bilayer of GaSe-type GaInS2 (S-Ga-In-S from the bottom) on PtSe2 midway between AbC AccA and AbC BaaB stacking, sites lettered from the bottom, anions in capitals, strained to a common lattice / optB86b-vdW (remark: not checked against measurements; sensitive to the choice of valence shells) / energy relative to AbC AccA stacking 18.63 meV per unit cell / interlayer spacing between the facing atomic planes 3.142 Å
a bilayer of GaSe-type Ga2SSe (S-Ga-Ga-Se from the bottom) on PtSe2 midway between AbC AccA and AbC BaaB stacking, sites lettered from the bottom, anions in capitals, strained to a common lattice / optB86b-vdW (remark: not checked against measurements; sensitive to the choice of valence shells) / energy relative to AbC AccA stacking 16.32 meV per unit cell / interlayer spacing between the facing atomic planes 3.173 Å
bilayer of GaSe-type GaInSe2 (Se-In-Ga-Se from the bottom) on SnSe2 in AbC CbbC stacking, sites lettered from the bottom, anions in capitals, strained to a common lattice / rev-vdW-DF2 (remark: not checked against measurements; sensitive to the choice of valence shells) / energy relative to AbC AccA stacking 83.64 meV per unit cell / interlayer spacing between the facing atomic planes 3.746 Å
antiparallel bilayer of GaSe-type InS on ZrSe2 with its upper layer shifted 1/6 of the cell's long diagonal from AbC CbbC stacking, sites lettered from the bottom, anions in capitals, strained to a common lattice, AbC AccA is at 1/3 / r²SCAN+rVV10 (remark: not checked against measurements) / energy relative to AbC AccA stacking 50.16 meV per unit cell / interlayer spacing between the facing atomic planes 3.435 Å / electrostatic potential step (vacuum above minus below) 53.2 mV